First-principles data

Crystal  Case  Functional  Remark  Result
Mg at the Σ7 (321)[-111] symmetric tilt grain boundary in bcc Mo  one solute atom per 0.93 nm²  PBEsol  the same calculation in r2SCAN missed its lab check  minimum segregation energy over all sites, relative to a substitutional site in bulk Mo (negative if bound) -0.48 eV
interfacial Re in the Mo(110)/N-TiN(111) coincidence interface (N-terminated TiN)  substituting on the most open Mo site, one solute atom per 0.98 nm², matched at 14:13 surface cells, rotated by 0.8°, TiN strained by 0.2% and -2.7%  r²SCAN  not checked against measurements; an idealized interface, with no sites tried inside the TiN  segregation energy from substitutional solution in bulk molybdenum (negative when the solute is bound) -0.09 eV